We ran RPBE at r2SCAN's lattice on beryllium replacing silicon paired with phosphorus replacing silicon in 4H-SiC (4H polytype, charge -1, Cs symmetry, atom: the defect's P, with 4 C as neighbours) and found that its largest wavenumber from the one-atom partial Hessian (rest of the lattice frozen) is 535 cm^-1.